ωB97M-V//ωB97X-D3(BJ) run on fragmentation pathway [SbClBr]⁺ → SbBr + [Cl]⁺ (gas phase) (remark: not checked against measurements) finished: dissociation energy at 0 K = 7.94 eV
ωB97M-V//ωB97X-D3(BJ) run on the gas-phase dissociation GeCl3I⁺ → GeCl2I + Cl⁺ (remark: not checked against measurements) finished: dissociation energy at 0 K = 6.82 eV
ωB97M-V//ωB97X-D3(BJ) run on gas-phase dissociation PH2(OEt)⁺ → PH(OEt)⁺ + H (remark: not checked against measurements) finished: dissociation energy at 0 K = 2.15 eV
ωB97M-V//ωB97X-D3(BJ) run on gas-phase dissociation ReO(OMe)⁻ → Re(OMe)⁻ + O (remark: not checked against measurements) finished: dissociation energy at 0 K = 7.62 eV
ωB97M-V//ωB97X-D3(BJ) run on removal of one neutral fluorine atom from CH2F⁺ in vacuum to leave CH2⁺ (remark: not checked against measurements) finished: dissociation energy at 0 K = 6.50 eV
ωB97M-V//ωB97X-D3(BJ) run on the gas-phase dissociation RhH(CO)4⁻ (rearranged) → Rh(CO)4⁻ + H (remark: not checked against measurements; far from the other functionals) finished: dissociation energy at 0 K = 0.68 eV
ωB97M-V//ωB97X-D3(BJ) run on gas-phase dissociation i-C3F7⁻ → C3F6 + F⁻, parent molecule: heptafluoroisopropyl radical (remark: not checked against measurements) finished: dissociation energy at 0 K = 2.08 eV
ωB97M-V//ωB97X-D3(BJ) run on gas-phase fragmentation of precursor ion GaCl2(NH3)⁺ to product ion GaCl2⁺ and neutral NH3 (remark: not checked against measurements) finished: dissociation energy at 0 K = 2.40 eV
ωB97M-V//ωB97X-D3(BJ) run on the gas-phase dissociation SiMe(NH2)2⁺ → SiMe(NH2) + NH2⁺ (remark: not checked against measurements) finished: dissociation energy at 0 K = 8.51 eV
ωB97M-V//ωB97X-D3(BJ) run on gas-phase dissociation GeCp(OH)⁺ (rearranged) → GeCp⁺ + OH (remark: not checked against measurements) finished: dissociation energy at 0 K = 1.11 eV
ωB97M-V//ωB97X-D3(BJ) run on gas-phase dissociation Mo(NtBu)(NMe2)2⁻ → Mo(NtBu)(NMe2)⁻ + NMe2 (remark: not checked against measurements) finished: dissociation energy at 0 K = 2.88 eV
ωB97M-V//ωB97X-D3(BJ) run on removal of one neutral fluorine atom from C2F5Cl⁺ in vacuum to leave CF2ClCF2⁺, parent molecule: chloropentafluoroethane (remark: not checked against measurements) finished: dissociation energy at 0 K = 2.30 eV